Computed values

| Crystal | Case | Method | Remark | Result |
|---|---|---|---|---|
| Cu(acac)2 adsorbed on bare Cu(111) | molecularly adsorbed at 0.67 per nm² | r2SCAN+rVV10 | - | deformation energy of the surface 0.24 eV; deformation energy of the adsorbate 1.37 eV; interaction energy of the deformed adsorbate and surface -3.54 eV; nonlocal dispersion term of the adsorption energy -1.21 eV |
| HfBr₄ adsorbed on hydroxylated m-HfO₂(-111), 2.3 terminal + 2.3 bridging OH nm⁻² | molecularly adsorbed at 0.76 per nm² | r2SCAN+rVV10 | at best metastable, as a reacted form is lower in r2SCAN+rVV10; a bond of the surface opens | deformation energy of the surface 2.60 eV; deformation energy of the adsorbate 3.10 eV; interaction energy of the deformed adsorbate and surface -8.71 eV; nonlocal dispersion term of the adsorption energy -0.81 eV; zero-point energy change on adsorption 0.02 eV; highest harmonic wavenumber of the adsorbate 233 cm-1 |
| atomic Cl on the (10-10) surface of AlN whose topmost Al and N atoms each carry one NH₂ and one H, respectively | coverage of 1.08 nm⁻² | r2SCAN+rVV10 | - | deformation energy of the surface 1.52 eV; interaction energy of the deformed adsorbate and surface -3.22 eV; nonlocal dispersion term of the adsorption energy -0.14 eV; zero-point energy change on adsorption 0.02 eV; highest harmonic wavenumber of the adsorbate 165 cm-1 |
| NMe3 adsorbed on Si0.5Ge0.5(100)-(2×1), with one H on each dimer atom | molecularly adsorbed at 0.82 per nm² | r2SCAN+rVV10 | one random arrangement of the alloy | deformation energy of the surface 0.01 eV; deformation energy of the adsorbate 0.00 eV; interaction energy of the deformed adsorbate and surface -0.30 eV; nonlocal dispersion term of the adsorption energy -0.19 eV |
| benzene adsorbed on dried amorphous SiO2, with strained, exposed Si and 1.4 free OH per nm² | coverage 0.69 per nm², intact | r2SCAN+rVV10 | one small patch, and a learned potential made the glass; the surface is metastable, as it has a lower form | deformation energy of the surface 0.07 eV; deformation energy of the adsorbate 0.00 eV; interaction energy of the deformed adsorbate and surface -0.75 eV; nonlocal dispersion term of the adsorption energy -0.37 eV |
| SiH3(NEt2) adsorbed on bare anatase TiO2(101) | molecularly adsorbed at 0.86 per nm² | r2SCAN+rVV10 | - | deformation energy of the surface 0.29 eV; deformation energy of the adsorbate 0.37 eV; interaction energy of the deformed adsorbate and surface -1.68 eV; nonlocal dispersion term of the adsorption energy -0.51 eV |
| Si(OEt)4 adsorbed on fluorinated α-Al2O3(0001), with 15.3 bridging F per nm² | molecularly adsorbed at 0.73 per nm² | r2SCAN+rVV10 | - | deformation energy of the surface 0.01 eV; deformation energy of the adsorbate 0.02 eV; interaction energy of the deformed adsorbate and surface -0.71 eV; nonlocal dispersion term of the adsorption energy -0.52 eV |
| AlMe2Cl adsorbed on bare β-Si3N4(0001) | molecularly adsorbed at 0.67 per nm² | r2SCAN+rVV10 | the surface is metastable, as it has a lower form; at best metastable, as a reacted form is lower in r2SCAN+rVV10 | deformation energy of the surface 1.08 eV; deformation energy of the adsorbate 4.04 eV; interaction energy of the deformed adsorbate and surface -9.30 eV; nonlocal dispersion term of the adsorption energy -0.42 eV |
| ZnMe2 adsorbed on bare TiN(100) | molecularly adsorbed at 0.86 per nm² | r2SCAN+rVV10 | - | deformation energy of the surface 0.13 eV; deformation energy of the adsorbate 0.50 eV; interaction energy of the deformed adsorbate and surface -1.71 eV; nonlocal dispersion term of the adsorption energy -0.40 eV |
| HNMe2 adsorbed on bare β-Mo2N(001) | molecularly adsorbed at 0.69 per nm² | r2SCAN+rVV10 | the surface is metastable, as it has a lower form | deformation energy of the surface 0.12 eV; deformation energy of the adsorbate 0.03 eV; interaction energy of the deformed adsorbate and surface -1.71 eV; nonlocal dispersion term of the adsorption energy -0.36 eV |
| Hf(OEt)4 adsorbed on 4H-SiC(0001), with one OH on each top Si atom | molecularly adsorbed at 0.56 per nm² | r2SCAN+rVV10 | an idealized termination; at best metastable, as a reacted form is lower in r2SCAN+rVV10 | deformation energy of the surface 1.21 eV; deformation energy of the adsorbate 1.50 eV; interaction energy of the deformed adsorbate and surface -4.09 eV; nonlocal dispersion term of the adsorption energy -0.82 eV |
| MoCl₅ adsorbate on a clean TiSi₂(001) substrate (C54 phase) | molecularly adsorbed at 0.64 per nm² | r2SCAN+rVV10 | the thin slab distorts; the surface is metastable, as it has a lower form; at best metastable, as a reacted form is lower in r2SCAN+rVV10 | deformation energy of the surface 0.54 eV; deformation energy of the adsorbate 3.51 eV; interaction energy of the deformed adsorbate and surface -11.53 eV; nonlocal dispersion term of the adsorption energy -0.69 eV; zero-point energy change on adsorption 0.02 eV; highest harmonic wavenumber of the adsorbate 418 cm-1 |